{"compound": "AcHf2N3", "space_group": "P-3m1", "system": "(01-11)-oriented surface", "method": "DFT (r2SCAN)", "surface energy γ [J/m^2]": 1.16}